Calculated properties

amorphous HfO<sub>2</sub> surface with an OH density of 6.7 nm⁻², reaction Hthd → thd* + H* (by O-H scission; Hthd = 2,2,6,6-tetramethyl-3,5-heptanedione (enol)), at a gas pressure of 10 Pa, in a 2.39 nm² simulation cell by transition-state theory on ωB97M-V//r2SCAN+rVV10 (remark: r2SCAN+rVV10 missed its lab check on sticking probabilities; a lower path may exist; an unconfirmed saddle; one patch of a glass that a learned potential made; other bonds change too; the product can fall back, so it assumes a further step that takes 1 s; with estimated vibrations) → log10 of the net rate per site in s⁻¹ at 150 °C, for this reaction in the absence of competing ones 0.8, log10 of the net rate per site in s⁻¹ at 250 °C, for this reaction in the absence of competing ones 0.6, log10 of the net rate per site in s⁻¹ at 350 °C, for this reaction in the absence of competing ones -0.6, log10 of the net rate per site in s⁻¹ at 450 °C, for this reaction in the absence of competing ones -2.5
bare Mo(110) surface, reaction AlEt3 → AlEt2* + Et* (AlEt3 = triethylaluminium) at a full inhibitor layer of butanethiol (bound by BuSH → C4H9S* + ½ H2; 5.9 per nm²), at a gas pressure of 10 Pa, in a 1.54 nm² simulation cell by transition-state theory on r2SCAN+rVV10 (remark: not checked against measurements; a higher saddle may lie on the way; an unconfirmed saddle; the inhibitors move aside, over an unknown barrier; the product can fall back, so it assumes a further step that takes 1 s; with estimated vibrations) → log10 of the net rate per site in s⁻¹ at 150 °C, for this reaction in the absence of competing ones -37.5, log10 of the net rate per site in s⁻¹ at 250 °C, for this reaction in the absence of competing ones -33.3, log10 of the net rate per site in s⁻¹ at 350 °C, for this reaction in the absence of competing ones -30.4